Computed values

## La2Au4Zn3In (P-4m2)
DFT (r2SCAN) results
CIELAB lightness L*: 82
CIE 1976 a* coordinate: 4
b*: 8
CIELAB chroma C*: 9

## Sn$_2$Bi (Fmmm, No. 69)
r2SCAN+rVV10 results
CIELAB lightness L*: 94
CIE 1976 a* coordinate: 0.00
b*: 0.00
CIELAB chroma C*: 0.00

## Ca$_2$Pd$_4$ZnSb$_3$ (P$\bar{4}$m2, No. 115)
DFT (r2SCAN) results
CIELAB lightness L*: 78
CIE 1976 a* coordinate: -2
b*: 13
CIELAB chroma C*: 13

## YScGe (P-62m)
DFT (r2SCAN) results
CIELAB lightness L*: 73
CIE 1976 a* coordinate: -1
b*: 0.00
CIELAB chroma C*: 1

## ScMgRh$_4$Ga$_2$ (P4/mmm, No. 123)
DFT (r2SCAN) results
CIELAB lightness L*: 77
CIE 1976 a* coordinate: -3
b*: 10
CIELAB chroma C*: 10

## LaMgZr2 (P4mm)
DFT (r2SCAN) results
CIELAB lightness L*: 84
CIE 1976 a* coordinate: 0.00
b*: 4
CIELAB chroma C*: 4

## LaRu2Si2 (I4/mmm)
DFT (r2SCAN) results
CIELAB lightness L*: 74
CIE 1976 a* coordinate: -2
b*: 10
CIELAB chroma C*: 10

## Sr$_3$Pd$_2$P$_4$ (C2/m, No. 12)
DFT (r2SCAN) results
CIELAB lightness L*: 66
CIE 1976 a* coordinate: 1
b*: -3
CIELAB chroma C*: 3